DFT results

compound & space group & system & functional & remark & result \\
\hline
Zn2InSbO6 & R3 & at 600 K & r²SCAN & - & phonon thermal conductivity 2.8 W/(m·K); kL (no isotope scattering) 2.8 W/(m·K); lattice thermal conductivity κL for 100 nm grains 2.3 W/(m·K); thermal diffusivity of the lattice 0.81 mm²/s; volumetric heat capacity at constant volume 3.40 MJ/(m³ K); anharmonic phonon linewidth as a percentage of phonon frequency (weighted by heat capacity) 5.9 \\
Ga2ZrI6 & R-3 & at 300 K & r2SCAN+rVV10 & - & phonon thermal conductivity along the a axis 0.64 W/(m·K); lattice thermal conductivity κl in the b direction 0.64 W/(m·K); κL,c 0.28 W/(m·K) \\
YGaTeO6 & P-31c & at 600 K & r²SCAN & - & phonon thermal conductivity along the a axis 5.7 W/(m·K); lattice thermal conductivity κl in the b direction 5.7 W/(m·K); κL,c 4.5 W/(m·K) \\
KCuO2 & Cmcm & at 300 K & r²SCAN & - & phonon thermal conductivity 6.2 W/(m·K); kL (no isotope scattering) 6.3 W/(m·K); lattice thermal conductivity κL for 100 nm grains 5.3 W/(m·K); thermal diffusivity of the lattice 3.3 mm²/s; volumetric heat capacity at constant volume 1.90 MJ/(m³ K); anharmonic phonon linewidth as a percentage of phonon frequency (weighted by heat capacity) 2.6 \\
MnGe2Se4 & R-3m & at 300 K & r2SCAN+rVV10 & metallic, and in good metals electrons carry most of the heat; the lattice part leaves out scattering by electrons, so may be too high & phonon thermal conductivity 4.0 W/(m·K); kL (no isotope scattering) 4.1 W/(m·K); lattice thermal conductivity κL for 100 nm grains 3.1 W/(m·K); thermal diffusivity of the lattice 2.2 mm²/s; volumetric heat capacity at constant volume 1.82 MJ/(m³ K); anharmonic phonon linewidth as a percentage of phonon frequency (weighted by heat capacity) 1.4 \\
Cu2MnSiS4 & I-42m & at 300 K & r²SCAN & - & phonon thermal conductivity 5.5 W/(m·K); kL (no isotope scattering) 5.6 W/(m·K); lattice thermal conductivity κL for 100 nm grains 2.6 W/(m·K); thermal diffusivity of the lattice 2.8 mm²/s; volumetric heat capacity at constant volume 1.98 MJ/(m³ K); anharmonic phonon linewidth as a percentage of phonon frequency (weighted by heat capacity) 2.7 \\
titanite-type CaAlSiO4F & - & at 300 K & r²SCAN & - & phonon thermal conductivity 7.6 W/(m·K); kL (no isotope scattering) 7.6 W/(m·K); lattice thermal conductivity κL for 100 nm grains 5.5 W/(m·K); thermal diffusivity of the lattice 2.9 mm²/s; volumetric heat capacity at constant volume 2.60 MJ/(m³ K); anharmonic phonon linewidth as a percentage of phonon frequency (weighted by heat capacity) 1.8 \\
La2NiCoO6 & R-3 & at 300 K & r2SCAN+U & - & phonon thermal conductivity 3.1 W/(m·K); kL (no isotope scattering) 3.1 W/(m·K); lattice thermal conductivity κL for 100 nm grains 2.7 W/(m·K); thermal diffusivity of the lattice 1.1 mm²/s; volumetric heat capacity at constant volume 2.94 MJ/(m³ K); anharmonic phonon linewidth as a percentage of phonon frequency (weighted by heat capacity) 3.0 \\
YAl3O6 & C2/c & at 300 K & r²SCAN & - & phonon thermal conductivity along the a axis 7.7 W/(m·K); lattice thermal conductivity κl in the b direction 7.4 W/(m·K); κL,c 9.6 W/(m·K) \\
CeHf7O16 & P1 & at 300 K & r²SCAN & - & phonon thermal conductivity 5.9 W/(m·K); kL (no isotope scattering) 5.9 W/(m·K); lattice thermal conductivity κL for 100 nm grains 3.8 W/(m·K); thermal diffusivity of the lattice 2.1 mm²/s; volumetric heat capacity at constant volume 2.77 MJ/(m³ K); anharmonic phonon linewidth as a percentage of phonon frequency (weighted by heat capacity) 2.1 \\
wurtzite manganese monoselenide & - & at 300 K & r²SCAN & - & phonon thermal conductivity along the a axis 8.8 W/(m·K); lattice thermal conductivity κl in the b direction 8.8 W/(m·K); κL,c 10 W/(m·K) \\
SrIrCl6 & C2/c & at 300 K & r2SCAN+rVV10 & - & phonon thermal conductivity 0.73 W/(m·K); kL (no isotope scattering) 0.74 W/(m·K); lattice thermal conductivity κL for 100 nm grains 0.62 W/(m·K); thermal diffusivity of the lattice 0.46 mm²/s; volumetric heat capacity at constant volume 1.59 MJ/(m³ K); anharmonic phonon linewidth as a percentage of phonon frequency (weighted by heat capacity) 5.1 \\
Sr4RuO6 & R-3c & at 300 K & r²SCAN & - & phonon thermal conductivity 4.3 W/(m·K); kL (no isotope scattering) 4.3 W/(m·K); lattice thermal conductivity κL for 100 nm grains 3.2 W/(m·K); thermal diffusivity of the lattice 1.8 mm²/s; volumetric heat capacity at constant volume 2.37 MJ/(m³ K); anharmonic phonon linewidth as a percentage of phonon frequency (weighted by heat capacity) 2.1 \\
Cu2CdO4 & I41/a & at 300 K & r²SCAN & - & phonon thermal conductivity 9.1 W/(m·K); kL (no isotope scattering) 9.2 W/(m·K); lattice thermal conductivity κL for 100 nm grains 5.7 W/(m·K); thermal diffusivity of the lattice 3.1 mm²/s; volumetric heat capacity at constant volume 2.96 MJ/(m³ K); anharmonic phonon linewidth as a percentage of phonon frequency (weighted by heat capacity) 1.5 \\
Cd2BeO3 & Cmc21 & at 300 K & r²SCAN & - & phonon thermal conductivity along the a axis 5.0 W/(m·K); lattice thermal conductivity κl in the b direction 5.8 W/(m·K); κL,c 6.4 W/(m·K) \\
CaRuO4 & Pbcn & at 300 K & r²SCAN & - & phonon thermal conductivity along the a axis 2.4 W/(m·K); lattice thermal conductivity κl in the b direction 1.8 W/(m·K); κL,c 3.3 W/(m·K) \\
Y2ZrS5 & Pnma & at 600 K & r²SCAN & - & phonon thermal conductivity along the a axis 1.5 W/(m·K); lattice thermal conductivity κl in the b direction 2.0 W/(m·K); κL,c 1.9 W/(m·K) \\
GaCrWO6 & P42nm & at 300 K & r2SCAN+U & - & phonon thermal conductivity 11 W/(m·K); kL (no isotope scattering) 11 W/(m·K); lattice thermal conductivity κL for 100 nm grains 6.4 W/(m·K); thermal diffusivity of the lattice 3.9 mm²/s; volumetric heat capacity at constant volume 2.90 MJ/(m³ K); anharmonic phonon linewidth as a percentage of phonon frequency (weighted by heat capacity) 1.7 \\
Hg2Cd2ZnTe5 & I-4m2 & at 300 K & r2SCAN+rVV10 & - & phonon thermal conductivity along the a axis 0.82 W/(m·K); lattice thermal conductivity κl in the b direction 0.82 W/(m·K); κL,c 0.50 W/(m·K) \\
LaAgMgTe3 & P21/m & at 300 K & r2SCAN+rVV10 & - & phonon thermal conductivity along the a axis 0.75 W/(m·K); lattice thermal conductivity κl in the b direction 1.3 W/(m·K); κL,c 0.74 W/(m·K) \\
Na2Ba2B10O17(OH)2 & C2 & at 600 K & r²SCAN & - & phonon thermal conductivity along the a axis 2.0 W/(m·K); lattice thermal conductivity κl in the b direction 1.8 W/(m·K); κL,c 1.2 W/(m·K) \\
delafossite CuCoO2 & R-3m & at 300 K & r2SCAN+U & - & phonon thermal conductivity along the a axis 120 W/(m·K); lattice thermal conductivity κl in the b direction 120 W/(m·K); κL,c 120 W/(m·K) \\
BaCa2As2 & P-3m1 & at 300 K & r2SCAN+rVV10 & - & phonon thermal conductivity along the a axis 3.7 W/(m·K); lattice thermal conductivity κl in the b direction 3.7 W/(m·K); κL,c 3.0 W/(m·K) \\
SD-Li2PO2N & - & at 300 K & r²SCAN & - & phonon thermal conductivity along the a axis 15 W/(m·K); lattice thermal conductivity κl in the b direction 18 W/(m·K); κL,c 23 W/(m·K) \\
tetragonal Ba2YCu3O6 & P4/mmm & at 600 K & r²SCAN & - & phonon thermal conductivity along the a axis 2.6 W/(m·K); lattice thermal conductivity κl in the b direction 2.6 W/(m·K); κL,c 0.97 W/(m·K) \\
monoclinic silicon diphosphate & - & at 300 K & r²SCAN & - & phonon thermal conductivity 8.9 W/(m·K); kL (no isotope scattering) 8.9 W/(m·K); lattice thermal conductivity κL for 100 nm grains 6.3 W/(m·K); thermal diffusivity of the lattice 4.0 mm²/s; volumetric heat capacity at constant volume 2.19 MJ/(m³ K); anharmonic phonon linewidth as a percentage of phonon frequency (weighted by heat capacity) 1.1 \\
defect chalcopyrite CdAl2Te4 & - & at 300 K & r2SCAN+rVV10 & - & phonon thermal conductivity along the a axis 3.5 W/(m·K); lattice thermal conductivity κl in the b direction 3.5 W/(m·K); κL,c 3.8 W/(m·K) \\
KV5Se8 & Cm & at 600 K & r²SCAN & - & phonon thermal conductivity along the a axis 0.73 W/(m·K); lattice thermal conductivity κl in the b direction 1.4 W/(m·K); κL,c 0.62 W/(m·K) \\
Sc3ZrO6 & P21/m & at 600 K & r²SCAN & metallic, and in good metals electrons carry most of the heat; the lattice part leaves out scattering by electrons, so may be too high & phonon thermal conductivity along the a axis 3.5 W/(m·K); lattice thermal conductivity κl in the b direction 6.1 W/(m·K); κL,c 4.3 W/(m·K) \\
ScInS3 & Cmc21 & at 600 K & r2SCAN+rVV10 & - & phonon thermal conductivity 2.4 W/(m·K); kL (no isotope scattering) 2.4 W/(m·K); lattice thermal conductivity κL for 100 nm grains 1.7 W/(m·K); thermal diffusivity of the lattice 1.4 mm²/s; volumetric heat capacity at constant volume 1.73 MJ/(m³ K); anharmonic phonon linewidth as a percentage of phonon frequency (weighted by heat capacity) 4.2 \\
CaCTeO5 & Pbca & at 600 K & r²SCAN & - & phonon thermal conductivity 1.1 W/(m·K); kL (no isotope scattering) 1.1 W/(m·K); lattice thermal conductivity κL for 100 nm grains 1.1 W/(m·K); thermal diffusivity of the lattice 0.40 mm²/s; volumetric heat capacity at constant volume 2.80 MJ/(m³ K); anharmonic phonon linewidth as a percentage of phonon frequency (weighted by heat capacity) 6.4 \\
Cs3Fe2Br9 & P63/mmc & at 300 K & r2SCAN+U+rVV10 & - & phonon thermal conductivity 0.45 W/(m·K); kL (no isotope scattering) 0.45 W/(m·K); lattice thermal conductivity κL for 100 nm grains 0.39 W/(m·K); thermal diffusivity of the lattice 0.36 mm²/s; volumetric heat capacity at constant volume 1.24 MJ/(m³ K); anharmonic phonon linewidth as a percentage of phonon frequency (weighted by heat capacity) 5.4 \\